As12Fe3IrY in #148, temperature: 300 by Boltzmann equation in r²SCAN → avg. lattice thermal conductivity (LTC) at 300 K with the r2SCAN meta-GGA 1.51 W/(m·K), smallest eigenvalue of the κL tensor at 300 K (r2SCAN-BTE) 1.45 W/(m·K), ratio of maximum to minimum directional lattice thermal conductivity at 300 K from the Boltzmann transport equation with the r2SCAN functional 1.14, mean phonon Γ/ω at 300 K (r2SCAN BTE) 2.58 %, fractional contribution of intermode tunnelling to κph at T = 300 K from the phonon Boltzmann equation in r2SCAN 17.89 %
LaO4Ta in #14, temperature: 300 by Boltzmann equation in r²SCAN → avg. lattice thermal conductivity (LTC) at 300 K with the r2SCAN meta-GGA 1.5 W/(m·K), smallest eigenvalue of the κL tensor at 300 K (r2SCAN-BTE) 1.34 W/(m·K), ratio of maximum to minimum directional lattice thermal conductivity at 300 K from the Boltzmann transport equation with the r2SCAN functional 1.27, mean fractional phonon linewidth ⟨Γ/ω⟩ at T = 300 K from r²SCAN 3.9 %, fractional contribution of intermode tunnelling to κph at T = 300 K from the phonon Boltzmann equation in r2SCAN 43.83 %
BeCu2Se4Si in #82, temperature: 300 by Boltzmann equation in r²SCAN → avg. lattice thermal conductivity (LTC) at 300 K with the r2SCAN meta-GGA 6.6 W/(m·K), smallest eigenvalue of the κL tensor at 300 K (r2SCAN-BTE) 6.49 W/(m·K), ratio of maximum to minimum directional lattice thermal conductivity at 300 K from the Boltzmann transport equation with the r2SCAN functional 1.06, mean phonon Γ/ω at 300 K (r2SCAN BTE) 1.65 %, fractional contribution of intermode tunnelling to κph at T = 300 K from the phonon Boltzmann equation in r2SCAN 1.60 %
LuO3Y in #185, temperature: 300 by Boltzmann equation in r²SCAN → avg. lattice thermal conductivity (LTC) at 300 K with the r2SCAN meta-GGA 7 W/(m·K), smallest eigenvalue of the κL tensor at 300 K (r2SCAN-BTE) 5.46 W/(m·K), ratio of maximum to minimum directional lattice thermal conductivity at 300 K from the Boltzmann transport equation with the r2SCAN functional 1.41, mean phonon Γ/ω at 300 K (r2SCAN BTE) 2.30 %, fractional contribution of intermode tunnelling to κph at T = 300 K from the phonon Boltzmann equation in r2SCAN 6.92 %
BLuO3 in #15, temperature: 300 by Boltzmann equation in r²SCAN → avg. lattice thermal conductivity (LTC) at 300 K with the r2SCAN meta-GGA 4.26 W/(m·K), mean fractional phonon linewidth ⟨Γ/ω⟩ at T = 300 K from r²SCAN 2.6 %, fractional contribution of intermode tunnelling to κph at T = 300 K from the phonon Boltzmann equation in r2SCAN 13.06 %
LiTaOsSi in F-43m, temperature: 300 by Boltzmann equation in r²SCAN → avg. lattice thermal conductivity (LTC) at 300 K with the r2SCAN meta-GGA 27.4 W/(m·K), smallest eigenvalue of the κL tensor at 300 K (r2SCAN-BTE) 27.36 W/(m·K), ratio of maximum to minimum directional lattice thermal conductivity at 300 K from the Boltzmann transport equation with the r2SCAN functional 1.00, mean phonon Γ/ω at 300 K (r2SCAN BTE) 0.48 %, fractional contribution of intermode tunnelling to κph at T = 300 K from the phonon Boltzmann equation in r2SCAN 0.76 %
wurtzite-derived orthorhombic N2SnZn in #33, temperature: 300 by Boltzmann equation in r²SCAN → avg. lattice thermal conductivity (LTC) at 300 K with the r2SCAN meta-GGA 45.6 W/(m·K), smallest eigenvalue of the κL tensor at 300 K (r2SCAN-BTE) 44.41 W/(m·K), ratio of maximum to minimum directional lattice thermal conductivity at 300 K from the Boltzmann transport equation with the r2SCAN functional 1.06, mean phonon Γ/ω at 300 K (r2SCAN BTE) 0.41 %, fractional contribution of intermode tunnelling to κph at T = 300 K from the phonon Boltzmann equation in r2SCAN 0.43 %
Lu6O12Tc in #148, temperature: 300 by Boltzmann equation in r²SCAN (remark: without scattering by spins) → avg. lattice thermal conductivity (LTC) at 300 K with the r2SCAN meta-GGA 2.25 W/(m·K), smallest eigenvalue of the κL tensor at 300 K (r2SCAN-BTE) 2.06 W/(m·K), ratio of maximum to minimum directional lattice thermal conductivity at 300 K from the Boltzmann transport equation with the r2SCAN functional 1.28
AsB2P in #115, temperature: 300 by Boltzmann equation in r²SCAN → avg. lattice thermal conductivity (LTC) at 300 K with the r2SCAN meta-GGA 408.9 W/(m·K), smallest eigenvalue of the κL tensor at 300 K (r2SCAN-BTE) 344.43 W/(m·K), ratio of maximum to minimum directional lattice thermal conductivity at 300 K from the Boltzmann transport equation with the r2SCAN functional 1.28, mean phonon Γ/ω at 300 K (r2SCAN BTE) 0.10 %, fractional contribution of intermode tunnelling to κph at T = 300 K from the phonon Boltzmann equation in r2SCAN 0.03 %
CaLu2O4 in #227, temperature: 300 by Boltzmann equation in r²SCAN → avg. lattice thermal conductivity (LTC) at 300 K with the r2SCAN meta-GGA 14.8 W/(m·K), smallest eigenvalue of the κL tensor at 300 K (r2SCAN-BTE) 14.75 W/(m·K), ratio of maximum to minimum directional lattice thermal conductivity at 300 K from the Boltzmann transport equation with the r2SCAN functional 1.00, mean phonon Γ/ω at 300 K (r2SCAN BTE) 1.72 %, fractional contribution of intermode tunnelling to κph at T = 300 K from the phonon Boltzmann equation in r2SCAN 3.39 %
HfO4Sn in #65, temperature: 300 by Boltzmann equation in r²SCAN → avg. lattice thermal conductivity (LTC) at 300 K with the r2SCAN meta-GGA 32.7 W/(m·K), smallest eigenvalue of the κL tensor at 300 K (r2SCAN-BTE) 25.04 W/(m·K), ratio of maximum to minimum directional lattice thermal conductivity at 300 K from the Boltzmann transport equation with the r2SCAN functional 1.84, mean phonon Γ/ω at 300 K (r2SCAN BTE) 1.04 %, fractional contribution of intermode tunnelling to κph at T = 300 K from the phonon Boltzmann equation in r2SCAN 1.00 %
AlCuTe4Zn2 in #82, temperature: 300 by Boltzmann equation in r²SCAN → avg. lattice thermal conductivity (LTC) at 300 K with the r2SCAN meta-GGA 11.6 W/(m·K), smallest eigenvalue of the κL tensor at 300 K (r2SCAN-BTE) 10.84 W/(m·K), ratio of maximum to minimum directional lattice thermal conductivity at 300 K from the Boltzmann transport equation with the r2SCAN functional 1.10, mean phonon Γ/ω at 300 K (r2SCAN BTE) 0.92 %, fractional contribution of intermode tunnelling to κph at T = 300 K from the phonon Boltzmann equation in r2SCAN 0.77 %
MoNd2O6 in #15, temperature: 300 by Boltzmann equation in r²SCAN → avg. lattice thermal conductivity (LTC) at 300 K with the r2SCAN meta-GGA 2.66 W/(m·K), smallest eigenvalue of the κL tensor at 300 K (r2SCAN-BTE) 2.31 W/(m·K), ratio of maximum to minimum directional lattice thermal conductivity at 300 K from the Boltzmann transport equation with the r2SCAN functional 1.33, mean fractional phonon linewidth ⟨Γ/ω⟩ at T = 300 K from r²SCAN 2.4 %, fractional contribution of intermode tunnelling to κph at T = 300 K from the phonon Boltzmann equation in r2SCAN 19.35 %
Ge3O8Pt in #65, temperature: 300 by Boltzmann equation in r²SCAN → avg. lattice thermal conductivity (LTC) at 300 K with the r2SCAN meta-GGA 39.1 W/(m·K), smallest eigenvalue of the κL tensor at 300 K (r2SCAN-BTE) 32.65 W/(m·K), ratio of maximum to minimum directional lattice thermal conductivity at 300 K from the Boltzmann transport equation with the r2SCAN functional 1.53, mean phonon Γ/ω at 300 K (r2SCAN BTE) 0.73 %, fractional contribution of intermode tunnelling to κph at T = 300 K from the phonon Boltzmann equation in r2SCAN 1.00 %
AgBa4Hf4Nb4O24Rb3 in #215, temperature: 300 by Boltzmann equation in r²SCAN → avg. lattice thermal conductivity (LTC) at 300 K with the r2SCAN meta-GGA 3.77 W/(m·K), smallest eigenvalue of the κL tensor at 300 K (r2SCAN-BTE) 3.77 W/(m·K), ratio of maximum to minimum directional lattice thermal conductivity at 300 K from the Boltzmann transport equation with the r2SCAN functional 1.00, mean fractional phonon linewidth ⟨Γ/ω⟩ at T = 300 K from r²SCAN 2.7 %
chalcopyrite As2GeZn in #122, temperature: 300 by Boltzmann equation in r²SCAN → avg. lattice thermal conductivity (LTC) at 300 K with the r2SCAN meta-GGA 19.6 W/(m·K), smallest eigenvalue of the κL tensor at 300 K (r2SCAN-BTE) 19.35 W/(m·K), ratio of maximum to minimum directional lattice thermal conductivity at 300 K from the Boltzmann transport equation with the r2SCAN functional 1.04, mean phonon Γ/ω at 300 K (r2SCAN BTE) 0.69 %, fractional contribution of intermode tunnelling to κph at T = 300 K from the phonon Boltzmann equation in r2SCAN 1.25 %; vs measured: thermal conductivity = 0.11 W/(cm K) (300 K)
BeTe3Zn2 in #36, temperature: 300 by Boltzmann equation in r²SCAN → avg. lattice thermal conductivity (LTC) at 300 K with the r2SCAN meta-GGA 13.7 W/(m·K), smallest eigenvalue of the κL tensor at 300 K (r2SCAN-BTE) 13.45 W/(m·K), ratio of maximum to minimum directional lattice thermal conductivity at 300 K from the Boltzmann transport equation with the r2SCAN functional 1.05, mean phonon Γ/ω at 300 K (r2SCAN BTE) 0.65 %, fractional contribution of intermode tunnelling to κph at T = 300 K from the phonon Boltzmann equation in r2SCAN 0.58 %
Al2As4SiZn in #121, temperature: 300 by Boltzmann equation in r²SCAN → avg. lattice thermal conductivity (LTC) at 300 K with the r2SCAN meta-GGA 30.5 W/(m·K), smallest eigenvalue of the κL tensor at 300 K (r2SCAN-BTE) 30.40 W/(m·K), ratio of maximum to minimum directional lattice thermal conductivity at 300 K from the Boltzmann transport equation with the r2SCAN functional 1.01, mean phonon Γ/ω at 300 K (r2SCAN BTE) 0.42 %, fractional contribution of intermode tunnelling to κph at T = 300 K from the phonon Boltzmann equation in r2SCAN 0.32 %
N2O5Ti4 in #2, temperature: 300 by Boltzmann equation in r²SCAN → avg. lattice thermal conductivity (LTC) at 300 K with the r2SCAN meta-GGA 3.32 W/(m·K), smallest eigenvalue of the κL tensor at 300 K (r2SCAN-BTE) 2.90 W/(m·K), ratio of maximum to minimum directional lattice thermal conductivity at 300 K from the Boltzmann transport equation with the r2SCAN functional 1.31, mean fractional phonon linewidth ⟨Γ/ω⟩ at T = 300 K from r²SCAN 5.3 %, fractional contribution of intermode tunnelling to κph at T = 300 K from the phonon Boltzmann equation in r2SCAN 32.84 %
CsO8Ta3 in #167, temperature: 300 by Boltzmann equation in r²SCAN → avg. lattice thermal conductivity (LTC) at 300 K with the r2SCAN meta-GGA 2.33 W/(m·K), smallest eigenvalue of the κL tensor at 300 K (r2SCAN-BTE) 1.77 W/(m·K), ratio of maximum to minimum directional lattice thermal conductivity at 300 K from the Boltzmann transport equation with the r2SCAN functional 1.96, mean phonon Γ/ω at 300 K (r2SCAN BTE) 1.20 %, fractional contribution of intermode tunnelling to κph at T = 300 K from the phonon Boltzmann equation in r2SCAN 7.44 %
GeSiO4 in Cmmm, temperature: 300 by Boltzmann equation in r²SCAN → avg. lattice thermal conductivity (LTC) at 300 K with the r2SCAN meta-GGA 52.4 W/(m·K), smallest eigenvalue of the κL tensor at 300 K (r2SCAN-BTE) 40.63 W/(m·K), ratio of maximum to minimum directional lattice thermal conductivity at 300 K from the Boltzmann transport equation with the r2SCAN functional 1.66, mean phonon Γ/ω at 300 K (r2SCAN BTE) 0.70 %, fractional contribution of intermode tunnelling to κph at T = 300 K from the phonon Boltzmann equation in r2SCAN 1.00 %
Ge2HfO16ThZr4 in #3, temperature: 300 by Boltzmann equation in r²SCAN → avg. lattice thermal conductivity (LTC) at 300 K with the r2SCAN meta-GGA 2.41 W/(m·K), smallest eigenvalue of the κL tensor at 300 K (r2SCAN-BTE) 1.76 W/(m·K), ratio of maximum to minimum directional lattice thermal conductivity at 300 K from the Boltzmann transport equation with the r2SCAN functional 1.63, mean phonon Γ/ω at 300 K (r2SCAN BTE) 2.69 %, fractional contribution of intermode tunnelling to κph at T = 300 K from the phonon Boltzmann equation in r2SCAN 24.97 %
MoGe2 in P6222, temperature: 300 by Boltzmann equation in r²SCAN (remark: without scattering by electrons) → avg. lattice thermal conductivity (LTC) at 300 K with the r2SCAN meta-GGA 6.8 W/(m·K), smallest eigenvalue of the κL tensor at 300 K (r2SCAN-BTE) 5.27 W/(m·K), ratio of maximum to minimum directional lattice thermal conductivity at 300 K from the Boltzmann transport equation with the r2SCAN functional 1.87
Cs8Ta6O19 in I4/m, temperature: 300 by Boltzmann equation in r²SCAN → avg. lattice thermal conductivity (LTC) at 300 K with the r2SCAN meta-GGA 0.51 W/(m·K), smallest eigenvalue of the κL tensor at 300 K (r2SCAN-BTE) 0.50 W/(m·K), ratio of maximum to minimum directional lattice thermal conductivity at 300 K from the Boltzmann transport equation with the r2SCAN functional 1.08, mean phonon Γ/ω at 300 K (r2SCAN BTE) 3.20 %, fractional contribution of intermode tunnelling to κph at T = 300 K from the phonon Boltzmann equation in r2SCAN 31.00 %